First-principles data

## amorphous Hf2Si2O5N2, reaction Si-O + NH3 → Si-NH2 + H-O of one molecule with one Si-O bond, at one 1.61 Å bond picked for a low transition state, with the attacked Si bonded to 3 O and 1 N, and the leaving O to 1 Si and 1 Hf at an angle of 166° to the bond
transition-state theory on r²SCAN+rVV10 results
remark: not checked against measurements; a learned potential made the glass; other bonds change too; the search is unsure in glasses with a metal; the highest of 2 saddles; includes the molecule's move from another atom, where it may react more easily; the attacked bond doesn't fully break; a higher saddle may lie on the way; no tunnelling or back reaction
log10 of the rate constant in s⁻¹ (once the molecule is beside the bond, 400 °C): 4.1
log10 of the rate constant in s⁻¹ (once the molecule is beside the bond, 900 °C): 7.8

## reaction Rh(hfac)(CO)2* → Rh(hfac)(CO)* + CO* on Rh(211) precovered with 5.6 CH3 per nm², 1.78 nm² cell, hfac: hexafluoroacetylacetonate
harmonic transition-state theory on rev-vdW-DF2 results
remark: this method missed its lab check on clean surfaces' barriers; may be too fast, as any rise to the separated fragments isn't counted
log10 of the forward rate constant in s⁻¹ (200 °C): 7.8
log10 of the forward rate constant in s⁻¹ (300 °C): 8.5
log10 of the forward rate constant in s⁻¹ (400 °C): 8.9
log10 of the reaction probability per collision from the gas (300 °C, if the layer doesn't block it): 0.0

## rhombohedral LaAlO3 (space group R-3c), Ca on La's site, net spin 1 μB at charge 0 and 0 μB at charge -1
HISS results
remark: such values missed their lab check
effective phonon energy (charge 0, along the 0/-1 configuration coordinate): 30 meV
relaxation energy (charge -1, from the geometry of charge 0): 1.37 eV
Huang Rhys factor (charge -1, from the geometry of charge 0): 36
effective phonon energy (charge -1, along the 0/-1 configuration coordinate): 33 meV
emission width at 0 K (electron capture at charge 0): 0.58 eV

## HCHO(ads) → HCO(ads) + H(ads) on Mo(110) at a Br precoverage of 6.2 nm⁻², 1.12 nm² cell
harmonic transition-state theory on rev-vdW-DF2 results
remark: this method missed its lab check on clean surfaces' barriers; any barrier to entering the layer is left out
log10 of the reaction probability per collision from the gas (300 °C, if the layer doesn't block it): 0.0

## 2H-molybdenum disulfide, vacancy–H defect pair (v_Mo–H_i), 2H polytype, at the measured lattice, charge -3, atom: Mo with 6 S at 2.35 to 2.41 Å, 3.2 Å from the defect
r²SCAN results
Bader charge of Mo (ground state): 1.28 e
change in the Bader charge of Mo (from the perfect crystal): 0.04 e

## CH3CHI adsorbed on Pt(111)
rev-vdW-DF2 results
remark: this method missed its lab check
formation energy (against CH4(g), HI(g) and H2(g)): 0.21 eV

## diamond (carbon), substitutional N dopant (NC), net spin 1 μB at charge 0 and 0 μB at charge -1
HISS results
remark: such barriers missed their lab check, and real ones can be far lower
Marcus capture barrier (electron capture at charge 0): 0.21 eV

## α-quartz silica, N–F defect pair (N_O–F_i), net spin 1 μB at charge -1 and 0 μB at charge -2
r²SCAN results
remark: it has rearranged away from the named sites; the pair isn't bound at some charges; one vibration describes it poorly; such values missed their lab check
Huang Rhys factor (charge -1, from the geometry of charge -2): 51
effective phonon energy (charge -1, along the -1/-2 configuration coordinate): 26 meV
Huang Rhys factor (charge -2, from the geometry of charge -1): 70
effective phonon energy (charge -2, along the -1/-2 configuration coordinate): 30 meV
emission width at 0 K (hole capture at charge -2): 0.48 eV

## α-Al2O3 (space group R-3c), interstitial O next to interstitial O, charge +2, C1 symmetry, local vibrational mode: the highest of 2, mainly a stretch of O-O
r²SCAN results
remark: its lab check passed, but had no case like this
harmonic wavenumber: 1153 cm-1
harmonic wavenumber (¹⁸O in place of ¹⁶O at both of the defect's O): 1122 cm-1
harmonic wavenumber (¹⁸O in place of ¹⁶O at an O 1.34 Å from the defect's O): 1121 cm-1

## bare MgO(100), Ga atom (bonded to 3 C, and to O of the surface) of intact adsorbed GaEt3, coverage 0.71 per nm²
r²SCAN on r²SCAN+rVV10 geometries results
Bader charge of Ga (ground state): 1.27 e
Bader charge of Ga (with the core hole, counting its charge): 1.51 e
adsorbate's gain of Bader electrons with the core hole (which overstates the charge transfer): 0.18

## IrCl(CO)3* dissociation to Ir(CO)3* + Cl* on the Al/Ir termination of IrAl(110), Cl-precovered at 5.9 nm⁻², 1.02 nm² cell
optB88-vdW//rev-vdW-DF2 results
remark: the same calculation in rev-vdW-DF2 missed its lab check on clean surfaces' barriers; the layer rearranges into a higher form than its reference, and a lower one may exist; the barrier may be far too high, as the top wasn't joined to the reactant; no saddle, as the path falls straight to the products
energy of the proposed path's top relative to the gas-phase reactant: -1.55 eV

## intermediate of the gas-phase ligand exchange Ni(EtCp)2 + AlCl3 → Ni(EtCp)Cl + Al(EtCp)Cl2, triplet, with both the old and the new bonds
ωB97X-D3(BJ) results
Ni-C distance (bond that the reaction breaks): 2.34 Å
Ni-C Mayer bond order (bond that the reaction breaks): 0.69
Al-Cl distance (bond that the reaction breaks): 2.20 Å
Al-Cl Mayer bond order (bond that the reaction breaks): 0.78
Ni-Cl distance (bond that the reaction forms): 2.35 Å
Ni-Cl Mayer bond order (bond that the reaction forms): 0.49

## Sc diffusion along the coincidence interface of Rh(111) with O-terminated α-quartz SiO2(0001), matched at 13:4 surface cells, rotated by 13.9°, SiO2 strained by -1.5% and -1.5%
r²SCAN results
remark: this method missed its lab check; an idealized interface; metastable, as the host can rebuild around the defect
energy of the substitutional Sc above the most stable state of Sc there: 0.09 eV
energy of the pair of substitutional Sc and a vacancy on Rh sites above the most stable state of Sc there: 0.50 eV
energy of the Sc interstitial or interstitialcy above the most stable state of Sc there: 0.00 eV

## MoN (space group Pnma), Re migration by the vacancy mechanism, on Mo's site, paired with a vacancy of Mo, axes b < c < a
PBEsol on r²SCAN geometries results
remark: the same calculation in r2SCAN missed its lab check; the perfect host can distort, which makes this less sure
activation energy of diffusion at a fixed vacancy concentration: 2.88 eV

## Ti2AlC (space group P63/mmc), MAX-phase structure, in tension along [0001], other stresses relaxed
r²SCAN results
true tensile stress (at 15% tensile strain): 25.5 GPa
true tensile stress (at 17.5% tensile strain): 26.7 GPa
true tensile stress (at 20% tensile strain): 27.4 GPa
true tensile stress (at 22.5% tensile strain): 27.6 GPa
true tensile stress (at 25% tensile strain): 27.1 GPa
true tensile stress (at 27.5% tensile strain): 26.2 GPa

## diffusion of Ni within the plane of the Σ3 (112)/[1-10] symmetric tilt GB of FCC Al
RPBE results
remark: the same calculation in r2SCAN missed its lab check
activation energy including any defect formation (along [1-10]): 0.71 eV